compound & space group & theory & bulk modulus B_0 [GPa] \\
\hline
MoRh5 & Cmmm & SevenNet-l3i5 (machine-learned potential) & 251 \\
ordered Ba0.25Ca0.75MgSbH & I4mm, #107 & DFT-PBEsol & 40 \\